Calculated properties

The (001) surface of CuInSnSe4 in I-4 (ending in half a plane of Sn over 2 Se, from the bulk band edges) was studied in r2SCAN+rVV10, where its ionization energy equals 5.13 eV.
Within r2SCAN with HSE06 band edges, Cl on Se's site in RhPSe in P213 (in the growth that favours it most) (remark: further charges may be stable) is found to have a formation energy with Fermi level in mid gap of 1.31 eV.